Simulation summary

compound  symmetry  case  theory  ε⊥ (normal to the (001) plane) [%]
ZrVC2  P4/mmm  -1.5% biaxial strain in the (001) plane  PBEsol  0.637